Computed values

tetragonal FeMn3Pt4 in P4/mmm by hybrid DFT (HSE06) (remark: not the ground state; doubtful: the cell isn't fully relaxed) -> energy of formation -0.72 eV/atom
monoclinic BaO2Ta in C2/m by hybrid DFT (HSE06) (remark: doubtful: it includes the strain energy of another functional's geometry) -> energy of formation -1.76 eV/atom